First-principles data

We ran DFT (PBEsol) on Li10Rh2H7 (lithium rhodium hydride) in P-3m1 and found that its net moment is 0.00 μB per atom.
We ran r2SCAN+rVV10 on FeTe2 (iron ditelluride) in C2/m (remark: the magnetic order is undecided) and found that its net moment is 0.24 μB per atom.
We ran r2SCAN meta-GGA on SrHf2CoP4 (strontium hafnium cobalt phosphide) in P21/m and found that its net moment is 0.00 μB per atom.
When BaLa2Re4O12 (barium lanthanum rhenium oxide) in Amm2 is calculated with HSE06 hybrid DFT, the net moment is 0.00 μB per atom.
When RuNb2O7 (ruthenium niobium oxide) in P1 is calculated with r2SCAN+rVV10, the net moment is 0.00 μB per atom.
We ran r2SCAN meta-GGA on Ca3TiOS4 in C2/m and found that its net moment is 0.00 μB per atom.
We ran r2SCAN+rVV10 on Pt3S2 (platinum sulfide) in P-3m1 and found that its net moment is 0.00 μB per atom.
We ran r2SCAN meta-GGA on Sc2MoO6 (scandium molybdenum oxide) in C2/c and found that its net moment is 0.00 μB per atom.
When multilayer Ti2CO2 MXene is calculated with r2SCAN+rVV10, the net moment is 0.00 μB per atom.
We ran r2SCAN meta-GGA on Be7C2N2 in R3m and found that its net moment is 0.00 μB per atom.
When Sc2Ti3IrO12 (scandium titanium iridium oxide) in P312 is calculated with r2SCAN+U (remark: the magnetic order is undecided), the net moment is 0.00 μB per atom.
When Cs3SmSb2 (cesium samarium antimonide) in P-43m is calculated with r2SCAN+rVV10 (remark: 4f moments left out), the net moment is 0.00 μB per atom.